First-principles data

Calculations on CH$_{3}$CH$_{2}$I* dissociation to C$_{2}$H$_{5}$* + I* on I/Mo(110) with an initial coverage of 5.3 I atoms/nm² (surface cell area 1.12 nm²) with harmonic transition-state theory on r2SCAN+rVV10//rev-vdW-DF2 (remark: the same calculation in rev-vdW-DF2 missed its lab check on clean surfaces' barriers; any barrier to entering the layer is left out) yield a log10 of the reactive sticking coefficient at 300 °C, neglecting site blocking by the layer of -1.9. With harmonic transition-state theory on RPBE//rev-vdW-DF2, we obtain for the reaction SiH3N(CH3)2* → N(CH3)2* + SiH3* on Si-terminated tetragonal WSi2(112) precovered with 6.4 Br per nm² (1.24 nm² cell) (remark: the layer has a lower arrangement that the search missed; the surface itself rearranges; may be too fast, as any rise to the separated fragments isn't counted) a log10 of the reactive sticking coefficient at 300 °C, neglecting site blocking by the layer of -38.4. With harmonic transition-state theory on r2SCAN+rVV10//rev-vdW-DF2, we obtain for AlH(CH$_{3}$)$_{2}$* → AlH(CH$_{3}$)* + CH$_{3}$* on Cl-precovered (8.6 nm⁻²) Al/Sc-terminated Al$_{3}$Sc(111) (surface cell area 1.16 nm²) (remark: the same calculation in rev-vdW-DF2 missed its lab check on clean surfaces' barriers; any barrier to entering the layer is left out) a log10 of the reactive sticking coefficient at 300 °C, neglecting site blocking by the layer of -4.4. With harmonic transition-state theory on optB88-vdW//rev-vdW-DF2, we obtain for the step Ru(acac)2(CO)$_{2}$* → Ru(CH$_{3}$C(O)CHC(CH$_{2}$)O)(acac)(CO)$_{2}$* + H* on the (10-15) face of ruthenium precovered by 10.6 B atoms per nm² (1.69 nm² cell, acac: acetylacetonate) (remark: the same calculation in rev-vdW-DF2 missed its lab check on clean surfaces' barriers; the search may have missed a lower arrangement of the layer; may be too fast, as any rise to the separated fragments isn't counted) a log10 of the reactive sticking probability at 300 °C of 0.0.